When a surface Cu atom (bonded to 8 Cu, and to C and Ru of the adsorbate; 0.1 Å above the adsorbate-free surface's top heavy atom) beside intact adsorbed Ru(EtCp)2 on uncovered (100) face of copper (θ = 0.99 nm⁻²) is calculated with r2SCAN+rVV10 (remark: partly dissociated, with a bond stretched by over 18%), the minimum Cu–Cu bond length is 2.51 Å, the longest Cu–Cu bond is 2.58 Å, the bond length between surface Cu and adsorbate C is 2.07 Å and the bond length between surface Cu and adsorbate Ru is 2.57 Å.
When randomly placed Pt atoms on Co sites in CoSi2 [Fm-3m] (2.9 per 100 lattice sites, or 9% of the Co sites) is calculated with PBEsol, the minimum interatomic distance r_min for Pt-Pt pairs is 3.79 Å, the shortest Pt–Co distance is 3.74 Å, the shortest Pt–Si distance is 2.43 Å, the minimum interatomic distance r_min for Co-Co pairs is 3.71 Å, the shortest Co–Si distance is 2.25 Å and the minimum interatomic distance r_min for Si-Si pairs is 2.48 Å.